Simulation summary

Task: estimate the PET-OMat-S (machine-learned potential) result for the (100) surface of Ni3Ge (space group I4/mmm) (5.4 Å film).
Answer: E_surf 1.82 J/m2

Q: What does r2SCAN+rVV10 give for Pb_Sb in SbAsTe3 (space group C2/m) (site fraction 1/6)?
A: The substitutional energy is -0.19 eV.

Task: estimate the PET-OMat-S (machine-learned potential) result for the (010) surface of Sn3CuAu (space group P-1) (13.8 Å thick).
Answer: E_surf 0.30 J/m2

Task: estimate the PET-MAD-S 1.6 (machine-learned potential) result for Mo2Si3C5 (space group Imm2) (remark: without LO-TO splitting).
Answer: highest optical phonon frequency at Γ 771 cm⁻¹

Q: What does AM05 give for AlBaP2O8 (space group P-3m1)?
A: The density of states within about 0.4 eV of the Fermi energy is 0.505 states/eV per atom.

Task: estimate the LDA result for TiNb2HfO8 (space group Cmm2).
Answer: net spin moment 0.09 μB per atom

Q: What does r²SCAN give for Al_Pt in PtBa (space group P6_3/mmc) (x_Al = 12.5%)?
A: The length of lattice vector a is 5.227 angstrom, the cell length c is 5.316 angstrom, the ⟨d⟩ from the doped site to its 2 NNs is 2.455 angstrom and the change in average atomic volume is 3.275 %.

Task: estimate the PBEsol result for the (11-20) surface of Zn2RhBa (space group R3m) (6.5 Å thick).
Answer: nearest-neighbor distance averaged over all atoms 2.601 angstrom, slab thickness d between the centres of the outermost atoms 5.129 angstrom and min. internuclear distance 2.466 angstrom

Q: What does PBEsol give for the (11-20) surface of Si4C (space group R-3m) (3.5 Å thick) (remark: doubtful)?
A: The electron work function is 4.69 eV.

Task: estimate the HSE06 result for Al3Ga3P5Sb (space group P3m1).
Answer: computed widest band gap in the vicinity of the Fermi level 0.491 eV and computed HOMO-LUMO energy gap ΔEHL 0.491 eV

Q: What does WC give for the (110) surface of Cs3H2F (space group I4/mmm) (9.2 Å thick) (remark: doubtful: the pseudopotential, basis or grid may have caused an error)?
A: The computed minimum vertical band gap is 2.842 eV.

Q: What does PBEsol0 give for In_Ga in Al3GaPAs3 (space group Pmm2) (site fraction 1/4)?
A: The computed widest band gap in the vicinity of the Fermi level is 2.594 eV and the computed HOMO-LUMO energy gap ΔEHL is 2.594 eV.

Task: estimate the MACE-MPA-0 (machine-learned potential) result for S substituting for O (site 2 of 4) in ScCu4In3O8 (space group P2/m) (1 in 16).
Answer: substitutional energy 2.94 eV

Q: What does PBEsol give for V_Cu^{0} (site 1 of 2) in Cu2RhTa (space group I-4m2) (36-atom cell, μi = μi(pure element))?
A: The formation energy E_f is 1.06 eV.

Q: What does r2SCAN-L give for Sn2Mg (space group C2/m)?
A: The density of states within about 0.2 eV of the Fermi energy is 0.432 states/eV per atom.

Q: What does SevenNet-0 (machine-learned potential) give for P substituting for As (site 2 of 3) in La2RuNi3As4 (space group C222) (1 in 12)?
A: The substitutional energy is -0.42 eV.

Task: estimate the r²SCAN result for Al4RhMg2Ge2 (space group C2/m).
Answer: density of states within about 0.4 eV of the Fermi energy 0.192 states/eV per atom

Task: estimate the HSE06 result for a (11-20)-oriented film of Al4Ni2RhIr (slab thickness ca. 8 Å, Miller indices {110} in the underlying cubic lattice, Ag substitution at the outermost Al positions).
Answer: electron work function 4.67 eV

Q: What does rev-vdW-DF2 give for Sn4Cu3AgCa2 (space group P-4m2)?
A: The density of states within about 0.4 eV of the Fermi energy is 0.392 states/eV per atom.

Q: What does PBEsol give for the (001) surface of PuK2Cl6 (space group C2/m) (12.0 Å thick)?
A: The computed bandgap is 0.39 eV.

Q: What does HISS give for AlAu2Pd2 (space group I4/mmm)?
A: The density of states within about 0.2 eV of the Fermi energy is 0.250 states/eV per atom.

Task: estimate the HISS result for Sn_Bi in a sheet of Bi2NiF8 (site fraction 1/6) (remark: not the ground state; doubtful).
Answer: ionisation energy 7.45 eV

Q: What does r²SCAN give for Cd_Cu in CuNi4La (space group F-43m) (site fraction 1/4)?
A: The substitutional energy is -0.68 eV.

Q: What does r2SCAN+SOC give for the (10-10) surface of BiCa (space group P6_3/mmc) (8.4 Å thick) (remark: doubtful: it includes the strain energy of another functional's geometry)?
A: The E_surf is 0.54 J/m2.